DFT results

Task: estimate the HSE06 result for MnSi2 (P6422) (remark: doubtful: the run may have ended in a false, metastable or unconverged electronic or spin state).
Answer: density of states within about 0.2 eV of the Fermi level 0.127 states/eV per atom, spin polarisation near the Fermi level 97.69 % and largest spin moment on one atom 1.375 μB